DFT results

| crystal | symmetry | case | method | remark | result |
|---|---|---|---|---|---|
| HfZrZn | #107 | - | MACE-MPA-0 (machine-learned potential) | - | elastic constant C44 85.39 GPa; Poisson's ratio (Hill average) 0.337; longitudinal speed of sound in a polycrystal 4.241 km/s; transverse speed of sound in a polycrystal 2.102 km/s; elastic Debye temperature 258.8 K |
| Ga3Al4As7 | Cm | neutral As vacancy (site 7 of 7), 42-atom cell, from the pure elements | PBE | - | formation energy 3.8 eV |
| Sb$_2$Se$_3$ | #62 | atomically thin sheet, 1 layer | PBE+D3(BJ) | doubtful | mean electron effective mass 0.14 m_e |
| Ba2MoWO8 | I-4 | - | PET-OMat-S (machine-learned potential) | - | bulk modulus 54 GPa |
| RuNiSnSi(100) surface | #31 | 7.4 Å film | r2SCAN | - | work function 4.6 eV |
| tetragonal rutile VO$_2$(100) surface | - | 11.3 Å film | PBEsol | - | surface energy 0.7 J/m2 |
| B$_6$N$_5$P | #8 | - | PBE | - | lattice constant a 10.02 Å; lattice constant b 2.664 Å; lattice constant c 6.442 Å |
| IrCo$_2$(100) surface | #71 | 6.4 Å film | PBE | doubtful | density of states within about 0.2 eV of the Fermi level 2.095 states/eV per atom |